First-principles data

RuNiGeSi [P2_1, monoclinic] by DFT (r2SCAN) -> DOS near E_F (about ±0.2 eV) 0.198 states/eV per atom
YZrB4 (yttrium zirconium boride) [P6/mmm, hexagonal], (11-20)-oriented surface, 6.4 Å film by HSEsol -> DOS near E_F (about ±0.2 eV) 0.384 states/eV per atom
intermetallic NiCu4 (110) [I4/m, tetragonal], 4.0 Å film by DFT (LDA) (remark: doubtful) -> DOS near E_F (about ±0.2 eV) 0.570 states/eV per atom
IrGaGe2 (iridium gallium germanide) [Cmcm, orthorhombic], (010)-oriented surface, 12.8 Å film by r2SCAN+SOC -> DOS near E_F (about ±0.2 eV) 0.361 states/eV per atom
ScNiC2, (100) film, about 8 Å thick by HISS -> DOS near E_F (about ±0.2 eV) 0.255 states/eV per atom
Mo4ReS8Se2 [Cm, monoclinic], 2D form, 2 layers by r2SCAN+D3(BJ) (remark: doubtful: the average over energy may be far from the value at the Fermi level itself, and can even change the other way) -> DOS near E_F (about ±0.2 eV) 0.489 states/eV per atom
intermetallic Zr4NbPd3 [P4/mmm, tetragonal] by DFT (r2SCAN) -> DOS near E_F (about ±0.2 eV) 1.076 states/eV per atom
Ru4Ir5 [I4/mmm], (100) surface, 8.1 Å film by hybrid DFT (HSE06) -> DOS near E_F (about ±0.2 eV) 0.805 states/eV per atom
Zr2Si (zirconium silicide) [I4/mmm, tetragonal] by hybrid DFT (HSE06) -> DOS near E_F (about ±0.2 eV) 0.500 states/eV per atom
Ni2Si [Fm-3m], (111) surface, 12.1 Å film by DFT (LDA) -> DOS near E_F (about ±0.2 eV) 0.476 states/eV per atom
intermetallic NiFe, thin (110)-oriented layer, about 10 Å thick ({110} on the underlying cubic axes) by DFT (r2SCAN) -> DOS near E_F (about ±0.2 eV) 0.760 states/eV per atom, spin polarization P close to the Fermi level -67.51 %, largest local spin magnetic moment μ_spin 3.274 μ_B
intermetallic Ca3Mg4Y2 (0001) [P-3m1, trigonal], 10.2 Å film by r2SCAN+SOC (remark: doubtful) -> DOS near E_F (about ±0.2 eV) 0.981 states/eV per atom
YAu3Ga2 [C2/m], (110) surface, 8.5 Å film by r2SCAN+SOC -> DOS near E_F (about ±0.2 eV) 0.431 states/eV per atom
Ti3Sb (titanium antimonide) [I4/mcm, tetragonal], (101)-oriented surface, 11.6 Å film by MS-PBEl -> DOS near E_F (about ±0.2 eV) 0.987 states/eV per atom
Ni5SnAs2 (nickel tin arsenide), thin (001)-oriented layer, about 11 Å thick (on the ordered crystal's own axes), with P for the outermost As by DFT-PBEsol -> DOS near E_F (about ±0.2 eV) 0.638 states/eV per atom
Hf2Zr2N3 (hafnium zirconium nitride) [C2/m, monoclinic], (001)-oriented surface, 10.8 Å film by rev-vdW-DF2 -> DOS near E_F (about ±0.2 eV) 0.519 states/eV per atom